Compound & Space group & Case & Theory & Remark & Result & experimental value \\
\hline
Nb$_{2}$NiSi$_{2}$(121) surface & Immm & - & r²SCAN & on (121), with the saddle 0.43 eV below the gas & barrier to splitting gaseous H2 in r2SCAN 0 eV & - \\
Bi$_{12}$In$_{3}$CrO$_{28}$ & P1 & - & r²SCAN & - & formation energy -1.33 eV/atom & - \\
Ca$_{5}$Sb$_{2}$Te$_{2}$ & Cmce & - & HSE06 & - & calculated band gap 1.26 eV & - \\
α-quartz SiO2 & P3221 & - & r²SCAN & - & formation energy -3.02 eV/atom & formation enthalpy -910.94 kJ/mol (alpha, 298 K) \\
Ba$_{3}$CdTa$_{2}$O$_{9}$ & P$\bar{3}$m1 & - & HSE06 & - & volume 14.5 Å³/atom & - \\
Zn$_{2}$Te$_{3}$O$_{8}$ & C2/c & - & r²SCAN & - & shear modulus 21 GPa; Young's modulus 54 GPa & - \\
La2IrGa & P21/m & (20-1) surface & r²SCAN & - & surface energy 0.76 J/m2 & - \\
AlSb15Br48 & Cm & (010) surface & r2SCAN+rVV10 & - & surface energy 0.19 J/m2 & - \\
Na$_{2}$SnSe$_{3}$(100) surface & P2$_{1}$/c & - & r2SCAN+rVV10 & - & semilocal electron affinity 2.91 eV; semilocal ionisation energy 4.79 eV & - \\
AuInSe$_{2}$ & I$\bar{4}$2m & - & HSE06 & - & calculated least direct gap 2.72 eV & - \\
ScMoSi & Pnma & (001) surface & r²SCAN & - & surface energy 2.28 J/m2 & - \\
Na$_{5}$InS$_{4}$ & P2$_{1}$/m & - & r²SCAN & - & formation energy -1.23 eV/atom & - \\
ordered Tl$_{2}$Te$_{0.5}$Se$_{2.5}$ & P$\bar{1}$ & - & HSE06 & - & calculated band gap 1.00 eV & - \\
HgSb$_{2}$ & I4$_{1}$22 & - & r2SCAN+rVV10 & - & volume 31.6 Å³/atom & - \\
Ba$_{3}$Sc$_{2}$O$_{6}$ & I4/mmm & - & r²SCAN & no self-trapped carrier was found & electron self-trapping energy 0.00 eV & - \\
AgCu$_{2}$SbSe$_{4}$(110) surface & I$\bar{4}$2m & - & r2SCAN+rVV10 & - & surface energy 0.43 J/m2 & - \\
LiBiBr$_{4}$ & P2/c & - & HSE06 & - & calculated least direct gap 3.75 eV & - \\
CaHoV$_{2}$O$_{6}$ & Pc & - & r2SCAN+U & - & formation energy -3.14 eV/atom & - \\
Ta$_{2}$SiC & P6$_{3}$/mmc & spin-unpolarized & r²SCAN & - & formation energy -0.57 eV/atom & - \\
NiCd(331) surface & Fd$\bar{3}$m & - & r²SCAN & - & surface energy 1.23 J/m2 & - \\
Ni$_{5}$Ge$_{3}$ & C2/c & - & revTPSS & - & volume 11.9 Å³/atom & - \\
Mn$_{2}$Pd$_{4}$AlSn & P4/mmm & - & r²SCAN & - & volume 15.4 Å³/atom & - \\
Cu$_{5}$O$_{2}$(PO$_{4}$)$_{2}$(111) surface & P$\bar{1}$ & - & r2SCAN+U & - & ionization potential 7.70 eV & - \\
Hf$_{24}$MnSi$_{15}$ & Imm2 & - & PBEsol & - & calculated band gap 0.00 eV & - \\